Calculated properties

Task: estimate the r2SCAN result for w-GaN:Sc with Sc at 8.33% of cation sites ((0001)-oriented film at -1% biaxial strain, single Ga44Sc4N48 special quasirandom structure, monodomain) (remark: not checked against measurements).
Answer: e33 0.76 C/m², e31 -0.52 C/m², e15 -0.33 C/m² and e31,f -0.74 C/m²